Simulation summary

According to ωB97M-V//r2SCAN+rVV10, the etch reaction AlF3(s) + 3 Hacnac(g) → Al(acnac)3(g) + 3 HF(g) (acnac = 4-iminopent-2-en-2-olate) of bulk AlF3 [R-3c] (remark: only r2SCAN+rVV10 has a lab check's verdict) has an overall reaction energy per atom removed of 2.76 eV.